TiNbN<sub>2</sub> in No. 12 by PBEsol -> volume 10.0 Å³/atom
ordered InP<sub>0.5</sub>Sb<sub>0.5</sub> in No. 160 by r2SCAN -> density of states within about 0.2 eV of the Fermi level 0.032 states/eV per atom
Na<sub>2</sub>CoSnO<sub>4</sub> in No. 12, -2% (001) biaxial strain by PET-OMat-S (machine-learned potential) -> volume 11.5 Å³/atom
W2SSe3 in P-3m1 by PBE+D3(BJ) -> computed band gap 0.59 eV
rutile HfO<sub>2</sub> by PW91 -> lowest optical phonon at the zone centre (negative if imaginary) 91.90 cm⁻¹
Co<sub>5</sub>Ag<sub>6</sub>Cu in No. 156 by MACE-MPA-0 (machine-learned potential) -> shear modulus (Hill average) 40.33 GPa, Young's modulus (Hill average) 108.3 GPa, elastic constant C11 195.2 GPa, elastic constant C12 107.7 GPa, elastic constant C13 62.31 GPa, elastic constant C33 183.2 GPa
LaCeCu<sub>2</sub>Sn<sub>2</sub> in No. 164, +3% (11-20) biaxial strain by PBEsol -> net magnetic moment 0.15 μB/atom
Mn<sub>2</sub>PCl in No. 156, ferromagnetically ordered by PBEsol -> net magnetic moment 1.51 μB/atom